First-principles data

Within r2SCAN+D3(BJ), GaIn2AsSb2(100) surface (I-4m2, tetragonal) (4.4 Å film) is found to have an ionization potential of 5.0 eV.
Within HISS, Zn2HgSe2Te(11-20) surface (P3m1, trigonal) (4.2 Å film) is found to have an ionization potential of 6.4 eV.